First-principles data

DFT (PBEsol) run on MgS [R3m, rhombohedral] finished: mean electronic relative permittivity = 4.141, long-wavelength refractive index (mean over directions) = 2.035, birefringence (extraordinary less ordinary index) = 0.018; vs expt.: MgS (B1, Fm-3m): refractive index 2.271 (at 589 nm); MgS (rock-salt, Fm-3m): electronic permittivity 5.11
DFT-LDA run on Ag3SO4F [P-43m, cubic] finished: formation energy = -1.00 eV/atom